First-principles data

RbTaF6 (R-3m) was studied in DFT-r2SCAN, where its absorption edge at α = 10 μm⁻¹ equals 7.157 eV, its 589 nm reflectivity equals 4.170 %, its n(589 nm) equals 1.513, its optical extinction coefficient at a wavelength of 589 nm equals 0.000, its n(193 nm) equals 1.809 and its optical extinction coefficient at a wavelength of 193 nm equals 0.000.
Within DFT-PBEsol, tetragonal In1 Mn1 N1 Zn2 (P4/mmm) (in the MnCo₂InN lattice) (remark: doubtful) is found to have a mean nearest-neighbor separation of 2.047 angstrom.